[DFT-PBEsol] LaRh6In5 [Cmmm], (010) surface, 20.4 Å film: specific surface energy = 1.43 J m⁻²
[DFT-r2SCAN] Ti5Nb [Amm2], (010) surface, 9.8 Å film: specific surface energy = 1.98 J m⁻²
[DFT-PBEsol] (110) PdHg surface [P213, no. 198], 11.0 Å thick film: specific surface energy = 0.98 J m⁻²
[DFT-HSE06] (11-20) Cu2Sb3 surface [R-3c, no. 167], 14.0 Å thick film (remark: doubtful: it includes the strain energy of another functional's geometry): specific surface energy = 0.40 J m⁻²
[r²SCAN+rVV10] (100) Sc4Ge2O surface [I4/mmm, no. 139], 4.1 Å thick film: specific surface energy = 1.42 J m⁻²
[DFT-PBEsol] (010) Ti6VRh5 surface [Cmmm, no. 65], 12.9 Å thick film: specific surface energy = 2.08 J m⁻²
[EAM (force field)] (11-20) Co3Ni2Ag surface [P-6m2, no. 187], 5.1 Å thick film: specific surface energy = 1.71 J m⁻²
[DFT-r2SCAN] AcSCl [F-43m], (110) surface, 22.1 Å film: specific surface energy = 0.51 J m⁻²
[DFT-HSE06] (101) Ba4SnP surface [P4/mmm, no. 123], 18.2 Å thick film (remark: doubtful: it includes the strain energy of another functional's geometry): specific surface energy = 0.33 J m⁻²
[PET-MAD-S 1.6 (machine-learned potential)] (100) WZnAl2 surface [I-4m2, no. 119], 9.2 Å thick film: specific surface energy = 2.37 J m⁻²
[DFT-r2SCAN] Ca2Mn2P2N [C2/m], (010) surface, 3.7 Å film: specific surface energy = 1.50 J m⁻²
[DFT (LDA)] (0001) ScPt2Zn2Ga2 surface [R-3m, no. 166], 6.9 Å thick film (remark: doubtful: it includes the strain energy of another functional's geometry): specific surface energy = 1.53 J m⁻²